Task: estimate the GGA-PBEsol result for MgCdZn4O6 (Cm).
Answer: ΔH<sub>f</sub> -1.59 eV atom⁻¹

Task: estimate the GGA-PBE result for rhombohedral Sn<sub>3</sub>HfO<sub>8</sub> (No. 166).
Answer: ΔH<sub>f</sub> -1.86 eV atom⁻¹

Q: What does GGA-PBE give for Sc3FeSi3 (Pnma)?
A: The ΔH<sub>f</sub> is -0.76 eV atom⁻¹.

Task: estimate the LDA result for orthorhombic ordered In<sub>0.5</sub>Ga<sub>0.5</sub>P<sub>0.5</sub>Sb<sub>0.5</sub> (No. 25).
Answer: ΔH<sub>f</sub> -0.15 eV atom⁻¹

Task: estimate the r²SCAN result for orthorhombic PbTiCa<sub>2</sub>O<sub>6</sub> (No. 38).
Answer: ΔH<sub>f</sub> -2.56 eV atom⁻¹

Q: What does GGA-PBEsol give for monoclinic Au<sub>2</sub>NaLa<sub>3</sub>O<sub>6</sub> (No. 12)?
A: The ΔH<sub>f</sub> is -2.39 eV atom⁻¹.

Task: estimate the r²SCAN result for tetragonal GaAlCuSe<sub>4</sub> (No. 82).
Answer: ΔH<sub>f</sub> -0.63 eV atom⁻¹

Task: estimate the GGA-PBEsol result for Rb4GeS4 (P-43m).
Answer: ΔH<sub>f</sub> -0.98 eV atom⁻¹

Q: What does GGA-PBE give for B2 W<sub>0.5</sub>Mo<sub>0.5</sub> (No. 221)?
A: The ΔH<sub>f</sub> is -0.01 eV atom⁻¹.

Q: What does GGA-PBEsol give for tetragonal Ga<sub>2</sub>NaLi<sub>2</sub> (No. 139)?
A: The ΔH<sub>f</sub> is -0.04 eV atom⁻¹.

Q: What does GGA-PBE give for monoclinic diniobium pentoxide (No. 10)?
A: The ΔH<sub>f</sub> is -2.67 eV atom⁻¹.
In experiments on it, the formation enthalpy is -1899.5 kJ/mol, or -2.8125 eV/atom (α, 298 K).

Q: What does PET-OMat-S (machine-learned potential) give for trigonal SnHgNi<sub>2</sub> (No. 164)?
A: The ΔH<sub>f</sub> is -0.05 eV atom⁻¹.

Task: estimate the PET-OMat-S (machine-learned potential) result for tetragonal Ni<sub>6</sub>PtMn (No. 123).
Answer: ΔH<sub>f</sub> -0.08 eV atom⁻¹

Task: estimate the MACE-MPA-0 (machine-learned potential) result for orthorhombic SbNbO<sub>4</sub> (No. 65).
Answer: ΔH<sub>f</sub> -2.06 eV atom⁻¹

Q: What does GGA-PBEsol give for In2Ga3P5 (R3m)?
A: The ΔH<sub>f</sub> is -0.29 eV atom⁻¹.

Q: What does PET-MAD-S 1.6 (machine-learned potential) give for orthorhombic Ga<sub>3</sub>AsSb<sub>2</sub> (No. 44)?
A: The ΔH<sub>f</sub> is -0.29 eV atom⁻¹.